DFT results

PBEsol on HSE06 geometries gives V_{N}–As_{N} in GaN (charge 0, spin 1/2, about Cs symmetry, nucleus: Ga with 4 N at 1.94 to 1.95 Å, 3.2 Å from the atom with the most spin, mean of 2 alike) a quadrupole coupling eQVzz/h of ⁶⁹Ga of -2.67 MHz and a net spin on the atom (in its Voronoi cell) of 0.007 electrons.

r²SCAN on HSE06 geometries gives V_{Ga}–Si_{Ga} in ZnGaInO4 (#10) (Ga and Zn ordered in rows, charge -1, spin 1/2, about C1 symmetry, nucleus: Ga with 5 O at 1.85 to 2.20 Å, 1.89 Å from the atom with the most spin) (remark: this charge is never the stable one) a quadrupole coupling eQVzz/h of ⁶⁹Ga of -13.4 MHz and a net spin on the atom (in its Voronoi cell) of -0.010 electrons.